Computed values

With PBE+D3, we obtain for Cu3O2Se (P-6m2, No. 187) (at 7.5 GPa) an average DOS within approximately ±0.4 eV of the Fermi level of 0.506 states/eV per atom.

Calculations on WTaSe4 (P-3m1, No. 164) (fixed WTaS4 cell) with rVV10 yield an average DOS within approximately ±0.4 eV of the Fermi level of 0.377 states/eV per atom, a Hill shear modulus of 49.13 GPa, an aggregate Young's modulus Y (VRH) of 127.2 GPa, an elastic modulus C11 of 219.2 GPa, an elastic modulus C12 of 73.19 GPa and an elastic modulus C13 of 48.63 GPa.

Calculations on antimony (Sb) (Im-3m, No. 229) with DFT (LDA) yield an average DOS within approximately ±0.4 eV of the Fermi level of 0.606 states/eV per atom.

Calculations on LiFe6SnGe3 (R3m, No. 160) (biaxial ε∥ = -0.8%, (0001) plane) with MS2 yield an average DOS within approximately ±0.4 eV of the Fermi level of 0.498 states/eV per atom, a spin polarization near EF of -49.90 % and a maximum atom-resolved spin moment of 1.661 μ_B.

Calculations on MnFe2CoNi8 (P4/mmm) (-1.5% uniaxial strain along [001]) with DFT-PBE yield an average DOS within approximately ±0.4 eV of the Fermi level of 0.873 states/eV per atom, a spin polarization near EF of -42.09 %, a maximum atom-resolved spin moment of 3.090 μ_B, a total energy per atom referenced to zero strain of 1.408 meV per atom and a uniaxial stress (tension positive) of -2.482 GPa.

Calculations on Mo6InS8 (R-3, No. 148) (biaxial ε∥ = -0.75%, (0001) plane) with GFN1-xTB (tight binding) yield an average DOS within approximately ±0.4 eV of the Fermi level of 0.709 states/eV per atom, a total energy per atom referenced to zero strain of 0.757 meV per atom and an average in-plane normal stress (+ tensile, − compressive) of -1.276 GPa.

Calculations on Ta2NbWS8 (P-1) with DFT-PBEsol yield an average DOS within approximately ±0.4 eV of the Fermi level of 0.530 states/eV per atom.

With DFT (LDA), we obtain for TaSSe (R3m, No. 160) an average DOS within approximately ±0.4 eV of the Fermi level of 0.475 states/eV per atom.